First-principles data

According to PW91, Ge₃Si₂C [I-4m2] has a formation energy of 0.4 eV/atom.
Experiment gives Si (Fd-3m) a transverse speed of sound of 5.33 km/s. Experiment gives Si (phase not stated) a Debye temperature of 645 K (low temperature limit). At the PET-OMAD-S (machine-learned potential) level, silicon-XII shows a transverse speed of sound in a polycrystal of 3.963 km/s and an elastic Debye temperature of 505.4 K.
At the LDA (VWN) level, BaMgSeTe [R3m] shows a computed smallest direct gap of 1.528 eV.
At the DFT-PBEsol level, LaLuTa2O8 [C2] (-1.2% biaxial strain in the (100) plane) shows a mean electron effective mass of 1.42 m_e.
At the DFT (LDA) level, ZrTi₂S₃Se₃ [P3m1] (+4.5% strain applied along the [1-100] axis) shows an energy relative to the unstrained cell of 13.49 meV/atom and a uniaxial stress, positive in tension of 4.904 GPa.
According to SevenNet-0 (machine-learned potential), GeSiO4 [P21] has a volume of 16 Å³/atom.
According to SevenNet-0 (machine-learned potential), LuScSi₂O₇ [C2] has a formation energy of -3.3 eV/atom.
At the DFT-PBE level, zeta-dimanganese nitride (+2.4% strain applied along the [001] axis) shows a longest distance from Mn to its first shell of neighbours of 1.968 Å and a mean transverse strain of -0.635 %.
According to WC, HfVS4 [I-4m2] (at 5 GPa) has a computed band gap of 0.0 eV.
According to PW91, HfZr₂Sr₃O₉ [P-3m1] (lattice parameters set to Ba₃Zr₂HfO₉ values) has a hole mass (harmonic mean over directions) of 1.313 m_e.
According to PET-OMat-S (machine-learned potential), ordered Nb₀.₅Ta₀.₅ [P4/mmm] has a lowest optical phonon at the zone centre (negative if imaginary) of 100.9 cm⁻¹.
According to DFT (LDA), In₂PI [P-6m2] has a formation energy of -0.2 eV/atom.
According to DFT-PBEsol, CoMnTe₂ [P-3m1] (remark: doubtful: it relaxed to a cell whose proportions differ from the given one's by over 8%) has a formation energy of -0.1 eV/atom.
At the HSE06@PBE level, SbBN₂ [P-3m1] (+3% strain applied along the [0001] axis) shows a computed smallest direct gap of 2.698 eV.
According to PBE+SOC, a two-dimensional structure of ordered TiSe₁.₅S₁.₅ (remark: doubtful: the gap is so narrow that the bands may be crossed or inverted) has a computed smallest direct gap of 0.127 eV.
According to DFT-PBEsol, PbZrSr₂O₆ [P4/mmm] has a formation energy of -2.5 eV/atom.
At the DFT-PBE level, cesium silver antimony chloride double perovskite shows a formation energy of -1.3 eV/atom.
At the DFT-PBE level, NbTiSr₂Se₆ [P4/mmm] shows a formation energy of -1.2 eV/atom.
According to DFT-r2SCAN, Fe₂NaCs₃F₈ [C2] has a largest spin moment on one atom of 3.660 μB.
According to DFT-PBE, HfZr5N6 [P-6m2] has a volume of 12 Å³/atom.
According to WC, Al₂Cu₂Ag [R3m] has a density of states within about 0.2 eV of the Fermi level of 0.308 states/eV per atom.
At the DFT-HSE06 level, Pb₃TlCs₂I₉ [P-3m1] shows a computed band gap of 2.0 eV.
According to vdW-DF-cx, WTa₄N₄Cl₄ [P3m1] (P = 2 GPa) has a density of states within about 0.4 eV of the Fermi level of 0.518 states/eV per atom.
According to GW (G0W0 from PBE), cubic strontium fluoride [Fm-3m] (-1.5% equibiaxial strain in (001)) has a computed smallest direct gap of 10.41 eV.